{"formula": "Zn2SnGeN4", "sg": "Pmn21", "case": "(1 1 0)-oriented surface, Sn termination above N, from the bulk band edges", "xc": "HSE06", "electron affinity [eV]": 3.60}
{"formula": "ZnPt3O6", "sg": "Cmmm", "case": "neutral Zn vacancy, in the zinc-rich limit", "xc": "r²SCAN", "formation energy E_f [eV]": 3.12}
{"formula": "wurtzite ZnO", "case": "pair made of a N-on-O substitution and a N-on-O substitution", "xc": "HSE06", "remark": "the host may rearrange around N_O–N_O(+3); the host may rearrange around N_O(+3)", "pairing energy (N_O^{×} + N_O^{•••} ⇌ (N_O-N_O)^{•••}, positive means attraction) [eV]": 3.73}
{"formula": "Y3ScO6", "sg": "R-3", "case": "H at an interstitial site", "xc": "r2SCAN with HSE06 band edges", "remark": "further charges may be stable", "charge-state transition level (1+/1-) referenced to the VBM [eV]": 3.69, "charge-state transition level (1+/1-) under the CBM [eV]": 2.53}
{"formula": "YAl3N4", "sg": "Cm", "case": "N vacancy, 2a site at (0.57, 0, 0.27)", "xc": "r2SCAN with HSE06 band edges", "remark": "further charges may be stable", "charge-state transition level (0/1-) referenced to the VBM [eV]": 3.34, "charge-state transition level (0/1-) under the CBM [eV]": 0.37}
{"formula": "wurtzite AlN", "sg": "P63mc", "case": "Hf on Al's site next to Si on Al's site", "xc": "PBE0", "remark": "the host may rearrange around Hf_Al–Si_Al(-2)", "pairing energy (Hf_Al′ + Si_Al′ ⇌ (Hf_Al-Si_Al)′′, positive means attraction) [eV]": 1.66}
{"formula": "Sr3Nb4O12", "sg": "Im-3", "case": "(1 1 0)-oriented surface, 2 O termination above O", "xc": "r²SCAN", "vacuum work function [eV]": 4.00}
{"formula": "Ca3Al2N4", "sg": "C2/c", "case": "N vacancy, site 8f at 0.16 0.07 0.58, in the growth that favours it most", "xc": "r2SCAN with HSE06 band edges", "remark": "further charges may be stable", "energy of defect formation with the Fermi level at the gap centre [eV]": 1.18}
{"formula": "Zn2SeS", "sg": "P-4m2", "xc": "r²SCAN", "nearest-neighbour Zn–S distance [Å]": 2.35, "nearest-neighbour Zn–Se distance [Å]": 2.44}
{"formula": "CaAl4S7", "sg": "Pmn21", "case": "Al-on-S antisite defect, 4b site (0.24, 0.82, 0.35), under growth conditions most favorable to the defect", "xc": "r2SCAN with HSE06 band edges", "remark": "further charges may be stable", "defect formation energy at the valence band maximum (q = +3) [eV]": -3.67, "defect formation energy at the valence band maximum (q = +2) [eV]": -1.12, "defect formation energy at the valence band maximum (q = +1) [eV]": 0.17, "defect formation energy at the valence band maximum (q = 0) [eV]": 2.99, "defect formation energy at the valence band maximum (q = -1) [eV]": 5.80, "defect formation energy at the valence band maximum (q = -2) [eV]": 9.79}
{"formula": "AuAlSe2", "sg": "Ibam", "case": "Si-on-Al substitution", "xc": "DD-RSH-CAM", "remark": "further charges may be stable", "charge-state transition level (1+/1-) referenced to the VBM [eV]": 1.61, "charge-state transition level (1+/1-) under the CBM [eV]": 0.86}
{"formula": "La2Mg4PtAg", "sg": "Amm2", "case": "(010) surface, ending in La2Mg4PtAg over La2Mg4PtAg", "xc": "r²SCAN", "mean in-plane tensile surface stress [N/m]": 0.5}
{"formula": "Ti5Sn3", "sg": "P63/mcm", "case": "(10-12) surface, ending in Sn over Ti", "xc": "r²SCAN", "surface energy σ [J m⁻²]": 1.48}
{"formula": "SrIr2P2", "sg": "P3221", "case": "(10-11)-oriented surface, P termination above Ir, from the bulk band edges", "xc": "HSE06", "electron affinity [eV]": 3.76}
{"formula": "HfZrO4", "sg": "Pc", "case": "F on O's site next to Y on Zr's site, an ordered alloy", "xc": "HSE06", "charge-state transition level (1+/0) referenced to the VBM [eV]": 0.47, "charge-state transition level (1+/0) under the CBM [eV]": 5.11, "charge-state transition level (0/2-) referenced to the VBM [eV]": 5.43, "charge-state transition level (0/2-) under the CBM [eV]": 0.15}
{"formula": "KCuO2", "sg": "Cmcm", "case": "(0 1 0)-oriented surface, K termination above 2 O, from the bulk band edges", "xc": "r²SCAN", "electron affinity [eV]": 1.91}
{"formula": "GaAl3N4", "sg": "Cm", "case": "N on Ga's site", "xc": "r2SCAN with HSE06 band edges", "charge-state transition level (2+/1+) referenced to the VBM [eV]": 1.05, "charge-state transition level (2+/1+) under the CBM [eV]": 3.84, "charge-state transition level (1+/0) referenced to the VBM [eV]": 2.29, "charge-state transition level (1+/0) under the CBM [eV]": 2.60, "charge-state transition level (0/1-) referenced to the VBM [eV]": 2.58, "charge-state transition level (0/1-) under the CBM [eV]": 2.31}
{"formula": "high-temperature Ba3Y(BO3)3", "case": "(31-42)-oriented surface, Ba (out of Ba3B3O4) termination above O, half a layer of O, half a layer of O, Ba2B3O4 (out of Ba3B3O4) and O, from the bulk band edges", "xc": "r²SCAN", "ionization potential [eV]": 4.95}
{"formula": "TmMoO4F", "sg": "C2/m", "case": "O vacancy, Wyckoff position 8j (0.21, 0.31, 0.16), chemical potential limit giving the lowest defect formation energy", "xc": "r2SCAN with HSE06 band edges", "remark": "further charges may be stable", "energy of defect formation with the Fermi level at the gap centre [eV]": 0.12}
{"formula": "Zr3NiRhPdAl3", "sg": "P-6", "case": "(11-21)-oriented surface, NiAl termination above Zr", "xc": "r²SCAN", "vacuum work function [eV]": 4.29}
{"formula": "CaAl2O4-II", "case": "Ho-on-Ca substitution, reduced coordinates (0.47, 0.24, 0.15), position 4e", "xc": "r2SCAN with HSE06 band edges", "remark": "further charges may be stable", "PL band width W(300 K) for hole capture by the 0 state [eV]": 0.86}
{"formula": "Bi3InMo2O12", "sg": "C2/c", "case": "vanadium-on-In substitution", "xc": "r2SCAN with HSE06 band edges", "number of unpaired electrons in the +2 charge state": 0.00, "number of unpaired electrons in the +1 charge state": 1, "number of unpaired electrons in the 0 charge state": 2}
{"formula": "galena (PbS)", "sg": "Fm-3m", "case": "Tl-on-Pb substitution", "xc": "HSE06", "charge-state transition level (0/1-) referenced to the VBM [eV]": 0.00, "charge-state transition level (0/1-) under the CBM [eV]": 0.81}
{"formula": "Pr2O2Te", "sg": "I4/mmm", "case": "Mg-on-Pr substitution", "xc": "r2SCAN with HSE06 band edges", "remark": "further charges may be stable", "number of unpaired electrons outside 4f shells in charge state 0": 1, "number of unpaired electrons outside 4f shells in charge state -1": 0.00}
{"formula": "BeCN2", "sg": "I-4m2", "case": "Cu-on-Be substitution", "xc": "HSE06", "charge-state transition level (0/1-) referenced to the VBM [eV]": 1.60, "charge-state transition level (0/1-) under the CBM [eV]": 3.41}
{"formula": "Ba9In4", "sg": "I4/m", "case": "(100) surface, ending in half a plane of Ba over In", "xc": "r²SCAN", "vacuum work function [eV]": 2.41}
{"formula": "LiRuO2", "sg": "Pnnm", "case": "(1 0 0)-oriented surface, O termination above LiRu", "xc": "r²SCAN", "surface energy σ [J m⁻²]": 1.59}
{"formula": "Bi3SbO7", "sg": "P-1", "case": "O self-interstitial", "xc": "r2SCAN with HSE06 band edges", "remark": "further charges may be stable", "charge-state transition level (0/2-) referenced to the VBM [eV]": 1.15, "charge-state transition level (0/2-) under the CBM [eV]": 2.38}
{"formula": "Zn2Sn2SbAs3", "sg": "C2", "case": "(001) surface, ending in half a plane of Sb over Zn", "xc": "r2SCAN+rVV10", "surface energy σ [J m⁻²]": 0.73}
{"formula": "BaSn(PO4)2", "sg": "C2/m", "case": "Sb-on-Sn substitution", "xc": "HSE06", "charge-state transition level (1+/1-) referenced to the VBM [eV]": 3.70, "charge-state transition level (1+/1-) under the CBM [eV]": 2.24}
{"formula": "hafnon (HfSiO4)", "case": "pair made of an O vacancy and H at an interstitial site", "xc": "r²SCAN", "remark": "the atom fills the vacancy", "pairing energy (V_O^{×} + H_i^{•} ⇌ (V_O-H_i)^{•}, positive means attraction) [eV]": 2.18}
{"formula": "Ca2W2N5", "sg": "C2/m", "case": "dilute Mo impurity", "xc": "r²SCAN", "remark": "it replaces W; with a chemical potential of -0.99 eV for the replaced atom", "solution energy E_sol (elemental solute reference) [eV]": -0.87}